Computed values

A surface Mg atom (bonded to 5 O, and to N of the adsorbate; 0.1 Å above the adsorbate-free surface's top heavy atom; one of 2 alike) beside intact adsorbed SiH2(NHtBu)2 on bare (100) face of MgO (coverage 0.71 × 10¹⁴ cm⁻²) was studied in r2SCAN ΔSCF on r2SCAN+rVV10 geometries (remark: its lab check passed, but had no case like this; its calibration, in a metal, may not carry over), where its BE(Mg 2p3/2) relative to E_vac of the surface prior to adsorption (single-line experimental calibration) equals 53.73 eV.